DFT results

the gas-phase dissociation FeH⁺ → Fe + H⁺ | ωB97M-V//ωB97X-D3(BJ) (remark: not checked against measurements) | energy change on dissociation at 0 K: 7.89 eV
gas-phase dissociation Ir(EtCp)(C2H4)2⁻ → Ir(EtCp)(C2H4)⁻ + C2H4 | ωB97M-V//ωB97X-D3(BJ) (remark: not checked against measurements; the ion is at best metastable) | energy change on dissociation at 0 K: 0.61 eV
fragmentation of gaseous GeBr2I2⁺ to GeBrI2⁺ and a neutral Br atom | ωB97M-V//ωB97X-D3(BJ) (remark: not checked against measurements) | energy change on dissociation at 0 K: 1.27 eV
formation of the Br⁺ fragment ion from gaseous CH2ClBr⁺ by neutral loss of CH2Cl | ωB97M-V//ωB97X-D3(BJ) (remark: not checked against measurements) | energy change on dissociation at 0 K: 3.92 eV
the gas-phase dissociation SiBr(NMe2)2⁺ → Si(NMe2)2 + Br⁺ | ωB97M-V//ωB97X-D3(BJ) (remark: not checked against measurements) | energy change on dissociation at 0 K: 8.08 eV
gas-phase dissociation MoCl4(NCMe)⁻ → MoCl4⁻ + MeCN, NCMe: acetonitrile | ωB97M-V//ωB97X-D3(BJ) (remark: not checked against measurements) | energy change on dissociation at 0 K: 0.47 eV
gas-phase dissociation InBr3(PMe3)⁺ (in loosely held pieces) → InBr2(PMe3)⁺ + Br | ωB97M-V//ωB97X-D3(BJ) (remark: not checked against measurements) | energy change on dissociation at 0 K: 0.92 eV
Ru(PF3)3⁻ + PF3 dissociation channel of gas-phase Ru(PF3)4⁻ | ωB97M-V//ωB97X-D3(BJ) (remark: not checked against measurements) | energy change on dissociation at 0 K: 2.16 eV